PBEsol run on LiTaO2 [P3m1, No. 156], P3m1 configuration, 38% heteroatomic pairs finished: formation energy = -2.2 eV atom⁻¹